Computed values

| crystal | space group | method | result | expt. |
|---|---|---|---|---|
| SrCu2O3 | Cmmm | HSE06, on the structure from r2SCAN+U+rVV10 | high-frequency dielectric constant ε∞ 4.63 | - |
| MoTe2 | R3m | HSE06+D3 | high-frequency dielectric constant ε∞ 16.60; lowest optical phonon frequency at Γ 131 cm-1; frequency of the highest optical mode at the Γ point (LO–TO splitting included) 314 cm-1 | MoTe2 (2H, P63/mmc): electronic permittivity = 20.3 (in the basal plane, infrared reflectivity) |
| Cr4Ti5GeO18 | P1 | HSE06, on the structure from r2SCAN+U | high-frequency dielectric constant ε∞ 5.26 | - |
| K2AgAuS2 | C2/m | r2SCANh | high-frequency dielectric constant ε∞ 3.44; lowest optical phonon frequency at Γ 51 cm-1; frequency of the highest optical mode at the Γ point (LO–TO splitting included) 355 cm-1 | - |